Simulation summary

r²SCAN predicts that Zr2AuGe2 [P4/mbm] has a modulus of elasticity in shear of 60.5 GPa, a Young's modulus of elasticity of 158 GPa, a Poisson's ratio of 0.31, a volumetric mass density of 9.47 g/cm³, an inverse volume compressibility of 137 GPa and an A^U of 1.4.
r2SCAN+rVV10 predicts that RbAgCdTe2 [I-4m2] has a density-of-states mass of conduction electrons of 0.18 m0, a CB effective density of states at 300 K of 1.9e+18 cm^-3, a gap to the next-higher conduction band of 1.30 eV, an effective hole mass of 1.0 m0, a density of states effective mass of holes of 4.7 m0 and a N_V (300 K) of 2.6e+20 cm^-3.
r²SCAN gives Hf2NbMn8Al [P3m1] an electronic density of states at the Fermi level N(E_F) of 0.73 per eV per atom.
r²SCAN predicts that BaPb [Cmcm] has a R at λ = 450 nm of 52 %, a R at λ = 550 nm of 47 %, a R at λ = 633 nm of 44 % and a R at λ = 650 nm of 44 %.
r2SCAN+rVV10 shifted to the HSE06 gap predicts that Rb3Na2I3Cl2 [I4/mmm] has a n(0) of 1.66, an ion-clamped dielectric constant of 2.74, a refractive index n (λ = 589 nm) of 1.69, an optical anisotropy Δn in the long-wavelength limit of 0.006, a double refraction for 589 nm light of 0.006 and a ν_d of 28.
r²SCAN gives Ti3TaN [Pm-3m] a principal component of the electric field gradient at the titanium site of -5.92 ×10²¹ V/m², an electric field gradient asymmetry η at the titanium nucleus of 0.00, a magnitude of e²qQ/h at the Ti site of 35.4 MHz, a highest ν_NQR(Ti) of 7.58 MHz, a principal component of the electric field gradient at the tantalum site of 0.00 ×10²¹ V/m² and a principal component of the electric field gradient at the nitrogen site of 0.00 ×10²¹ V/m².
r²SCAN gives AcTcPO [P4/nmm] a real dielectric function ε_1(633 nm) of 2.3 and an imaginary permittivity ε″ at 633 nm of 6.3.
r²SCAN gives Mg3Ga4Al2 [C2/m] a volume-specific absorption cross-section σ_abs/V of a small sphere in H₂O (400–700 nm) of 7.0 μm²/μm³ and a volume-specific absorption cross-section σ_abs/V of a small sphere in H₂O (700–1350 nm) of 4.0 μm²/μm³.
r2SCAN+rVV10 predicts that defect chalcopyrite CdIn2Te4 has a barycentre of the filled part of the Te 5s band referenced to the valence band edge E_v of -10.71 eV, a Te 5p PDOS per atom integrated over occupied states of 4.5 and a barycentre of the filled part of the Te 5p band referenced to the valence band edge E_v of -2.07 eV.
r²SCAN predicts that Mn2Pt9Bi [P4/mmm] has a Bi 6p PDOS per atom integrated over occupied states of 2.9 and an occupied Bi 6p band center relative to the Fermi level of -5.38 eV.
r2SCAN shifted to the HSE06 gap with spin–orbit coupling gives LuTeI [P3m1] a n(0) of 2.47, an ion-clamped dielectric constant of 6.10, a refractive index n (λ = 589 nm) of 2.69, an optical anisotropy Δn in the long-wavelength limit of 0.173, a double refraction for 589 nm light of 0.274 and a threshold energy for direct absorption of 1 per micrometer of 3.08 eV.
r2SCAN+rVV10 predicts that LiCu2TaSe4 [P-42m] has a minimum Cu–Se interatomic distance of 2.43 angstrom, a minimum Ta–Se interatomic distance of 2.43 angstrom and a minimum Li–Se interatomic distance of 2.58 angstrom.
r²SCAN gives Ca6Sb2ON [Fm-3m] a bulk elastic modulus of 63 GPa.
r2SCAN+rVV10 gives KTl2AgCl4 [Imma] an average volume per atom of 28.3 A^3/atom.
r2SCAN+rVV10 gives C10H18O10Sr [P-1] a density of states effective mass of holes of 8.4 m0, a N_V (300 K) of 6.1e+20 cm^-3 and an energy separation ΔE to the next valence band of 0.12 eV.
r²SCAN gives In7Sn2 [P-31m] a volume-specific absorption cross-section σ_abs/V of a small sphere in H₂O (400–700 nm) of 4.0 μm²/μm³ and a volume-specific absorption cross-section σ_abs/V of a small sphere in H₂O (700–1350 nm) of 1.2 μm²/μm³.